Simulation summary

| Compound | Space group | System | Theory | Electronic DOS in a window of about ±0.4 eV centered on the Fermi energy [states/eV per atom] |
|---|---|---|---|---|
| Sc2Ir3Rh3B4 | P2/m | Fe substituting for Ir (site 1 of 2), 1 in 6 | r2SCAN | 0.361 |
| orthorhombic Ag7PdAl | Imm2 | - | MGGAC | 0.274 |